Calculated properties

- AgCuCdSiSe$_{4}$ (I-4): DFT-PBEsol Voigt–Reuss–Hill shear modulus 19.96 GPa, polycrystalline Young's modulus (Hill) 54.25 GPa, C$_{11}$ 83.30 GPa, C$_{12}$ 57.58 GPa, C$_{13}$ 55.16 GPa